DFT results

formula & space group & functional & polycrystalline shear modulus in the Voigt-Reuss-Hill approximation [GPa] & polycrystalline Young's modulus (Hill) [GPa] \\
\hline
CNTi$_3$W & Imm2, No. 44 & PET-OMat-S (machine-learned potential) & 71.95 & 191.2 \\